First-principles data

Task: estimate the r2SCAN+rVV10 result for cesium barium mercury bromide (CsBaHgBr₅) (No. 15).
Answer: atomic volume 42.0 Å³ per atom

Q: What does DFT-r2SCAN give for Ca3Zn8Ga3 (Immm)?
A: The density of states at the Fermi energy is 0.34 per eV per atom.

Task: estimate the DFT-HSE06 result for Ag₂Al₂SeS₃ (No. 5).
Answer: theoretical min. direct gap 2.92 eV and theoretical Eg (with SOC) 2.89 eV

Q: What does DFT-r2SCAN give for lutetium silver sulfide (LuAgS₂) (No. 141)?
A: The band center ε_3p − E_VBM of occupied S states is -3.72 eV.

Task: estimate the r2SCAN+rVV10 result for Tl₂HfSb₂O₆ (No. 12).
Answer: electron effective mass 0.39 m0

Task: estimate the r2SCAN shifted to the HSE06 gap result for KCa12Si4O18(SO4)2F (R-3m).
Answer: ordinary refractive index at 589 nm 1.69 and index of refraction along c at a wavelength of 589 nm 1.67

Q: What does DFT-r2SCAN give for intermetallic NiRhCuAl (No. 216)?
A: The shortest Ni–Al bond length is 2.51 Å, the shortest Ni–Cu bond length is 2.51 Å and the shortest Rh–Cu bond length is 2.51 Å.

Task: estimate the DFT-HSE06 result for scandium iridium oxide (ScIrO₄) (No. 14).
Answer: smallest eigenvalue of the electron effective-mass tensor 1.9 m0, maximum electron effective mass m*e,max over all directions 11 m0, DOS effective mass md* of the conduction band 3.9 m0, effective density of states in the conduction band at 300 K 1.9e+20 per cm³, hole eff. mass 4.2 m0 and hole effective mass along the lightest direction 2.9 m0